First-principles data

## Cu2SeTe in P-6m2
PET-OMat-S (machine-learned potential) results
minimum optical phonon frequency ω$_{min}$ at the Γ point (imaginary modes negative): 84.79 cm-1